{"formula": "polar orthorhombic (space group No. 29) HfO2 co-substituted with Al (12.5% of cation sites) and Ti (6.25% of cation sites) plus compensating O-site vacancies (3.12% of O sites)", "case": "stress-free, one SQS (Hf26Al4Ti2O62), homogeneous switching, polar layers become spacers and spacers become polar", "xc": "HSE06 on r²SCAN+rVV10 geometries", "remark": "the polar phase is strongly distorted", "calculated band gap (at the transition state) [eV]": 4.7}
{"formula": "perovskite BaTiO3 with 7 Ca for Ba in 8 formula units", "case": "one quasi-random cell, stress-free, space group Pm", "xc": "HSE06 on r²SCAN+rVV10 geometries", "remark": "not checked against measurements", "calculated band gap [eV]": 4.0}
{"formula": "polar orthorhombic (Pca21) Hf0.5Zr0.5O2 with Ti on 6.25% of the cation sites", "case": "biaxially strained (-2%) (001) film, single Hf15Zr15Ti2O64 SQS, coherent polarization reversal by exchange of the polar and nonpolar spacer layers", "xc": "HSE06 on r²SCAN+rVV10 geometries", "calculated band gap (at the transition state) [eV]": 4.8}
{"formula": "perovskite-type CaTiO3", "case": "epitaxial (001) film fully strained on SrVO3, P21/m phase", "xc": "DFT-PBEsol", "remark": "not checked against measurements; its symmetry isn't settled", "calculated band gap [eV]": 2.4}
{"formula": "polar orthorhombic (Pca21) ZrO2 with Yb on 12.5% of the cation sites and compensating vacancies on 3.12% of the O sites", "case": "stress-free, one quasi-random Zr28Yb4O62 cell, lowest unconstrained path found for polarization reversal in 32 formula units", "xc": "HSE06 on r²SCAN+rVV10 geometries", "remark": "4f levels left out", "calculated band gap (at the transition state) [eV]": 5.3}
{"formula": "Ruddlesden-Popper-type Sr4Ti3O10", "case": "epitaxial (001) film fully strained on SrRuO3, I4/mmm phase", "xc": "DD-PBE0 on r²SCAN+rVV10 geometries", "remark": "not checked against measurements", "calculated band gap [eV]": 3.4}
{"formula": "perovskite-type CaHfO3", "case": "P21/m film in (001) orientation, strained +3% along both in-plane directions", "xc": "HSE06 on r²SCAN+rVV10 geometries", "remark": "not checked against measurements", "calculated band gap [eV]": 6.0}
{"formula": "polar orthorhombic (Pca21) ZrO2 with Ti on 12.5% of the cation sites", "case": "stress-free, one quasi-random Zr28Ti4O64 cell, uniform polarization reversal with oxygen crossing the cation planes, through Pbcm", "xc": "HSE06 on r²SCAN+rVV10 geometries", "calculated band gap (at the transition state) [eV]": 4.7}